Simulation summary

monoclinic ZrO2, Al-for-Zr substitution paired with an Y-for-Zr substitution, charge -1, spin 1/2, about C1 symmetry, nucleus: Zr with 7 O at 2.05 to 2.28 Å, 6.76 Å from the atom with the most spin by hybrid DFT (HSE06) (remark: this charge is never the stable one; the isotropic part is numerically unsure by about 3 MHz; the isotropic part lacks core polarization) => zirconium-91 principal hyperfine coupling (smallest in magnitude) -0.92 MHz, intermediate-magnitude principal value of the ⁹¹Zr hyperfine tensor -0.94 MHz, zirconium-91 principal hyperfine coupling (largest in magnitude) -1.63 MHz